DFT results

| formula | space group | functional | surface energy σ [J m-2] |
|---|---|---|---|
| rhombohedral BiBO3(10-14) surface | R-3c | r2SCAN+rVV10 | 0.31 |